{"formula": "NpOF", "sg": "Pmmn", "xc": "r²SCAN", "net magnetic moment μ [μ_B/atom]": 0.0}
{"formula": "Ag1 Rb2 Se4 Ta1", "sg": "No. 70", "xc": "r2SCAN+rVV10", "occupied Se 4p band center relative to the valence band maximum [eV]": -1.94}
{"formula": "Ag8 S1 Se6", "sg": "No. 200", "xc": "r2SCAN+rVV10", "volume per atom [Å^3/atom]": 24}
{"formula": "RbCuCl2", "sg": "R-3m", "xc": "r2SCAN+rVV10", "mean net atomic charge of Rb from Bader analysis [e]": 0.87, "mean net atomic charge of Cu from Bader analysis [e]": 0.53, "mean net atomic charge of Cl from Bader analysis [e]": -0.70}
{"formula": "Gd1 Hf1 N2", "sg": "No. 166", "xc": "r²SCAN", "2p-projected electron count per N site in the occupied bands": 4.1, "centre of gravity of the occupied N 2p states with respect to the Fermi energy [eV]": -4.51}
{"formula": "Al16 Co3 Zr4", "sg": "No. 123", "xc": "r²SCAN", "mean net atomic charge of Zr from Bader analysis [e]": 1.07, "mean net atomic charge of Co from Bader analysis [e]": -3.79, "mean net atomic charge of Al from Bader analysis [e]": 0.45}
{"formula": "Au1 Ba2 Te3", "sg": "No. 63", "xc": "r2SCAN+rVV10", "free-carrier plasma frequency [eV]": 1.61, "rms Fermi velocity ⟨v_F²⟩^(1/2) [×10⁵ m/s]": 2.93, "λ × ρ_0 [×10⁻¹⁶ Ω m²]": 56.3, "smallest principal plasma frequency [eV]": 1.01, "ħω_p (max) [eV]": 2.35, "resistivity × MFP along the best axis [×10⁻¹⁶ Ω m²]": 27.2}
{"formula": "B2 Ni7 Y3", "sg": "No. 194", "xc": "r²SCAN", "ρλ along the worst axis [×10⁻¹⁶ Ω m²]": 21.9}